1. bare Mo(110) surface, H2 adsorbed on a full inhibitor layer of methoxytrimethylsilane (bound by SiMe3(OMe) → SiC4H11O* + ½ H2; 2.6 per nm²), surface cell area 1.54 nm²: r²SCAN+rVV10 (remark: the adsorbed molecule has a nearly broken bond) nearest-neighbor distance from the molecule's H to surface Mo 1.85 angstrom, adsorption-induced strain of the molecule's most stretched H–H bond 24 %, net molecular charge in the adsorbed state (Bader partitioning) -0.26 e